## CaScZrIr2 in I-4m2, 193Ir Mössbauer parameters
DFT (r2SCAN) results
QS(Ir): -3.88 mm/s
electric field gradient Vzz at Ir: -25.1 ×10²¹ V/m²
Ir quadrupolar asymmetry parameter ηQ: 0.06

## SrAu4In6 in I-42m, 197Au Mössbauer parameters
DFT (r2SCAN) results
QS(Au): 1.22 mm/s
electric field gradient Vzz at Au: 10.6 ×10²¹ V/m²
Au quadrupolar asymmetry parameter ηQ: 0.75

## Na3AuGe4 in Pmmn, 197Au Mössbauer spectrum
DFT (r2SCAN) results
QS(Au): -4.00 mm/s
electric field gradient Vzz at Au: -35.4 ×10²¹ V/m²
Au quadrupolar asymmetry parameter ηQ: 0.64

## RbK4AuP2 in P63/mmc, 197Au Mössbauer spectrum
r2SCAN+rVV10 results
QS(Au): -6.90 mm/s
electric field gradient Vzz at Au: -65.1 ×10²¹ V/m²
Au quadrupolar asymmetry parameter ηQ: 0.00